Calculated properties

Q: What does HSE give for interstitial H near the Si(110)/SiO2 interface (2.2 Å into Si from interface 1, 2 Si bonds at q = +1, 1 Si bonds at q = -1) (remark: one site in one model; this method missed its lab check)?
A: The transition level above valence band of Si (+1/-1) is 0.93 eV, the transition level below conduction band of Si (+1/-1) is 0.19 eV, the transition level above valence band of amorphous SiO2 (+1/-1) is 4.47 eV and the transition level below conduction band of amorphous SiO2 (+1/-1) is 3.00 eV.

Q: What does PBE0-D3(BJ)//ωB97X-D3(BJ) give for the gas-phase dissociative electron attachment e⁻ + HfCl3(NEtMe) → HfCl3 + NEtMe⁻ (remark: not checked against measurements)?
A: The thermochemical threshold energy at 0 K is 3.62 eV.

Q: What does ωB97M-V//r²SCAN+rVV10 give for AlMeCl2 adsorbed on a free monolayer of MoS2 (molecular adsorption, coverage 0.72 nm⁻²) (remark: not checked against measurements; counts from the monomer, though the vapour can be largely dimers)?
A: The adsorption energy (negative if bound) is -0.69 eV.

Q: What does r²SCAN+rVV10 give for orthorhombic (oIII, Pca2_1) Hf0.5Zr0.5O2 with 1.56% of its oxygen sites left vacant without charge compensation (fully relaxed, single Hf16Zr16O63 SQS) (remark: not checked against measurements)?
A: The lattice constant a is 5.249 Å, the lattice constant b is 5.040 Å and the lattice constant c is 5.054 Å.

Task: estimate the scalar-relativistic MP2 result for a single gas-phase pair of neutral Te and W atoms (lowest electronic state found, head-on collision, vs. center-of-mass energy) (remark: not checked against measurements; lacks spin-orbit coupling, which matters here).
Answer: distance of closest approach (at 10 eV) 1.732 Å, distance of closest approach (at 30 eV) 1.537 Å and distance of closest approach (at 100 eV) 1.255 Å

Q: What does HSE give for the point defect Cd(Sn) in tetragonal OSn?
A: The distance from the Cd atom to its nearest neighbour, O (charge 0) is 2.31 Å and the displacement of the Cd atom from the lattice site (charge 0) is 0.09 Å.

Q: What does HSE06 + Boltzmann transport with a constant relaxation time give for Ca2N (R-3m) (relaxed using the r2SCAN functional) (remark: the same calculation in r2SCAN missed its lab check on Hall coefficients for a constant mean free path; without dispersion, so weakly bound layers or chains may lie too far apart; so anisotropic that a polycrystal's value can lie far from the mean)?
A: The ordinary weak-field Hall coefficient at 295 K (negative if electron-like) (field along a) is -8.42 ×10⁻¹⁰ m³/C, the ordinary weak-field Hall coefficient at 295 K (negative if electron-like) (field along c) is -4.57 ×10⁻¹⁰ m³/C and the ordinary weak-field Hall coefficient at 295 K (negative if electron-like) (averaged over directions) is -7.13 ×10⁻¹⁰ m³/C.

Task: estimate the optB88-vdW//r²SCAN+rVV10 result for trichloro(cyclopentadienyl)hafnium adsorbed on a full inhibitor layer of acetylacetone (enol) (bound by Hacac + NH2* → C5H7O2* + NH3; 3.4 per nm²) on non-crystalline Si3N4 with 4.3 surface NH2 and 4.3 surface NH per square nanometer (1.16 nm² supercell) (remark: not checked against measurements; one patch of a glass that a learned potential made; the slab has a lower form).
Answer: molecular adsorption energy (negative if bound) -1.23 eV

Task: estimate the r²SCAN on HSE06 geometries result for H(i)-Al(Si) in sinoite (N2OSi2) (charge -1, spin 1/2, about C1 symmetry, nucleus: N with 3 Si at 1.71 to 1.74 Å, 2.55 Å from the atom with the most spin) (remark: this charge is never the stable one).
Answer: quadrupole coupling eQVzz/h of ¹⁴N -2.06 MHz and net spin on the atom (in its Voronoi cell) 0.036 electrons

Task: estimate the RPBE//rev-vdW-DF2 result for an adlayer of Cp on Ru(10-11) (0.93 nm² cell) (remark: not checked against measurements; a forced packing, past saturation).
Answer: mean formation energy per adsorbate (4.3 per nm², against CH4(g) and H2(g)) 6.74 eV

Q: What does optB88-vdW//rev-vdW-DF2 give for the loss of one Cl atom from adsorbed SiH2Cl to the Co/Si-terminated CoSi2(110) surface, leaving SiH2* and Cl* (remark: the same calculation in rev-vdW-DF2 missed its lab check)?
A: The activation barrier from the adsorbed reactant is 0.49 eV.

Q: What does r²SCAN+rVV10 give for the reaction Si-O + HF → Si-F + H-O of one molecule with one Si-O bond in amorphous Si4O5N2 (at one 1.61 Å bond picked as typical, with the attacked Si bonded to 2 O and 2 N, and the leaving O to 2 Si at an angle of 167° to the bond, in the product) (remark: a learned potential made the glass)?
A: The Bader charge of the attacked Si is 3.19 e, the Bader charge of the leaving O is -1.51 e, the Bader charge of the molecule's F is -0.86 e and the Bader charge of the transferred H is 0.67 e.

Q: What does rev-vdW-DF2 give for the bond scission of adsorbed CHC(O)CHO that gives CHC(O)CO* and H* on copper (111) (remark: this method missed its lab check)?
A: The activation barrier from the adsorbed reactant is 1.03 eV.

Task: estimate the r²SCAN+rVV10 result for the reaction O-ZrCl3* + H2O + H2O → O-ZrCl2(OH)* + HCl + H2O (co-reactant's ligand exchange; following O-H* + ZrCl4 → O-ZrCl3* + HCl; the grafted Zr is bonded to one O and one OH of the surface) on hydroxylated (101) surface of α-cristobalite SiO2, 4.9 OH nm⁻², all single silanols (1.63 nm² surface cell) (remark: not checked against measurements).
Answer: co-adsorption energy of both molecules before reaction (negative if bound) -1.90 eV, reaction energy (from the separated reactants to the separated products) 0.27 eV, reaction energy (from the separated reactants to the adsorbed products, before desorption) -0.74 eV and desorption energy of both gaseous products 1.01 eV

Task: estimate the transition-state theory on rev-vdW-DF2//r²SCAN+rVV10 result for HfCl4 adsorbed on a full inhibitor layer of hexanethiol (bound by HexSH + OH* → C6H13S* + H2O; 4.2 per nm²), less one molecule per cell, on a-HfO2 with an OH site density of 6.7 sites/nm² (1.19 nm² supercell, gas pressure 10 Pa) (remark: not checked against measurements; one patch of a glass that a learned potential made; with estimated vibrations).
Answer: log10 of the equilibrium fractional coverage by the intact molecule, ignoring reactions (250 °C) -0.4

Q: What does PBE0-D3(BJ)//ωB97X-D3(BJ) give for the gas-phase dissociation Si(OH)(OEt)2 → Si(OH)(OEt) + OEt (remark: not checked against measurements; a structure keeps a stray imaginary mode)?
A: The bond dissociation energy at 0 K is 2.76 eV.

Task: estimate the r²SCAN+rVV10 with HSE06 band edges result for the point defect Si(i) in tellurantimony (Sb2Te3) (remark: a further charge may be stable; a lower state may be missing; this method missed its lab check).
Answer: highest stable charge 2 e and lowest stable charge 0.00 e

Q: What does HSE06 on r²SCAN geometries give for a Ga atom (bonded to 4 O; 3.18 Å from the defect) at interstitial H (charge -1; as H on metal; nearest metals Zn at 1.7 Å, In at 1.9 Å, Zn at 2.8 Å, Zn at 2.9 Å and Zn at 3.2 Å) in In-Ga-Zn oxide (amorphous, 1:3:6 metal atomic ratio) (remark: such values missed their lab check; a learned potential made the glass; usually not the lowest form at this charge)?
A: The quadrupole coupling C_Q of ⁷¹Ga is -9.3 MHz.

Task: estimate the r²SCAN + T-matrix and Boltzmann transport result for the point defect Mg(In) in zinc-blende InP (defect charge -1, concentration 1e20 cm⁻³, carrier-phonon scattering not included) (remark: this method missed its lab check on dopants that give free carriers; the defect's scattering is probably a little low; the change in the bonds probably reaches beyond the atoms calculated).
Answer: reduction of the lattice thermal conductivity at 300 K 50 % and added thermal resistivity at 300 K 16 m K/kW

Q: What does r²SCAN+rVV10//rev-vdW-DF2 give for the surface reaction MoO(OH)F2* + H* ⟶ MoOF2* + H2O* on the Mo(110) slab (remark: the same calculation in rev-vdW-DF2 missed its lab check; the saddle is only one stage's, and another may be higher; DFT didn't follow the whole path)?
A: The activation barrier from the separately adsorbed reactants is 1.87 eV.

Task: estimate the r²SCAN+rVV10 result for the etch reaction Rh(s) + 3 Hhfac(g) → Rh(hfac)3(g) + 1.5 H2(g) of bulk rhodium (Fm-3m).
Answer: overall reaction energy per atom removed 0.22 eV

Task: estimate the ωB97M-V without VV10//ωB97X-D3(BJ) result for gaseous GaMe2(NSi2H6) (name: (disilylamido)dimethylgallium).
Answer: dipole moment 1.92 D

Q: What does HSE06+rVV10 on r²SCAN+rVV10 geometries give for lone Rh atom on a substrate-free pristine InSe single layer (remark: not checked against measurements; a trap on the path costs more to leave)?
A: The barrier to pass through the sheet from where it lands is 0.38 eV.

Task: estimate the r²SCAN result for wurtzite-structure AlN containing 8.33 at.% calcium and 4.17 at.% vanadium relative to total cations (cell relaxed to zero stress, single Al42Ca4V2N48 SQS, lowest-energy polarization inversion path found with no imposed uniformity, 48 f.u.) (remark: not checked against measurements).
Answer: switching barrier 62.6 meV per formula unit